Simulation summary

| formula | system | functional | remark | result |
|---|---|---|---|---|
| hydroxylated wurtzite ZnO(0001) with a bridging OH density of 5.6 × 10¹⁴ cm⁻² | surface Zn atom (bonded to 4 O; 1.3 Å below the adsorbate-free surface's top heavy atom; one of 3 alike) beside reacted AlEt3 (split into C4H10Al (on O) and C2H5 (on Zn)), adsorbate coverage of 0.92 per nm² | r2SCAN on r2SCAN+rVV10 geometries | the slab has an unscreened polarization field; other products may be lower | ground-state partial charge on Zn from Bader analysis 1.29 e; Bader atomic charge q(Zn) in the core-hole final state, hole charge counted 1.88 e; difference between the highest and lowest initial-state Zn 2p3/2 shifts of like atoms 0.40 eV |
| hydroxylated anatase TiO2 (001) facet with 4.7 singly coordinated OH groups per nm² | Ti atom (in I3Ti; bonded to 3 I, and to 2 O of the surface) of the adsorbed product of the step O-H* + TiI4 → O-TiI3* + HI, adsorbate coverage of 0.78 per nm² | r2SCAN ΔSCF on r2SCAN+rVV10 geometries | its lab check passed, but had no case like this; the real surface's full reconstruction is left out; the product may have lower forms; less sure for a transition metal in a compound | XPS chemical shift of Ti 2p3/2 from the substrate component -1.15 eV; Ti 2p3/2 XPS shift due to initial-state effects, measured from the substrate's own peak -0.81 eV; relaxation contribution to the Ti 2p3/2 chemical shift with respect to the substrate peak -0.34 eV |